Simulation summary

1. Y2O2(O2) (space group C2/m, monoclinic): G0W0 from r²SCAN computed difference between the direct and fundamental G0W0 band gaps without excitonic effects 0.17 eV
2. PbBiO2Br (space group I4mm, tetragonal): G0W0 from r²SCAN computed difference between the direct and fundamental G0W0 band gaps without excitonic effects 0.16 eV
3. NaLiSi2C4 (space group P3m1, trigonal): G0W0 from r²SCAN computed difference between the direct and fundamental G0W0 band gaps without excitonic effects 0.00 eV
4. LiBeB4N5 (space group Cmcm, orthorhombic): G0W0 from r²SCAN computed difference between the direct and fundamental G0W0 band gaps without excitonic effects 0.18 eV
5. LiBa2AgO4 (space group I4/mmm, tetragonal): G0W0 from r²SCAN computed difference between the direct and fundamental G0W0 band gaps without excitonic effects 0.13 eV
6. K2HgF2 (space group I4/mmm, tetragonal): G0W0 from r²SCAN computed difference between the direct and fundamental G0W0 band gaps without excitonic effects 1.84 eV
7. RbGeCl3 (space group P2_1/m, monoclinic): G0W0 from r²SCAN computed difference between the direct and fundamental G0W0 band gaps without excitonic effects 0.01 eV
8. Sr2LuIn3O8 (space group Pmn2_1, orthorhombic): G0W0 from r²SCAN computed difference between the direct and fundamental G0W0 band gaps without excitonic effects 0.12 eV
9. ZnBe(SeCN)4 (space group P21): G0W0 from r²SCAN computed difference between the direct and fundamental G0W0 band gaps without excitonic effects 0.07 eV
10. RbMgHF2 (space group P4/mmm, tetragonal): G0W0 from r²SCAN computed difference between the direct and fundamental G0W0 band gaps without excitonic effects 0.12 eV
11. ScSBr (space group Pmmn, orthorhombic): G0W0 from r²SCAN computed difference between the direct and fundamental G0W0 band gaps without excitonic effects 0.03 eV
12. β-CaB4O7: G0W0 from r²SCAN computed difference between the direct and fundamental G0W0 band gaps without excitonic effects 0.38 eV
13. RbK(IO3)2 (space group R3): G0W0 from r²SCAN computed difference between the direct and fundamental G0W0 band gaps without excitonic effects 0.03 eV
14. LiTlMg2Te3 (space group P3m1, trigonal): G0W0 from r²SCAN computed difference between the direct and fundamental G0W0 band gaps without excitonic effects 0.50 eV
15. HgInAlS4 (space group I-4, tetragonal): G0W0 from r²SCAN computed difference between the direct and fundamental G0W0 band gaps without excitonic effects 0.00 eV
16. KPHF5 (space group P4/nmm, tetragonal): G0W0 from r²SCAN computed difference between the direct and fundamental G0W0 band gaps without excitonic effects 0.04 eV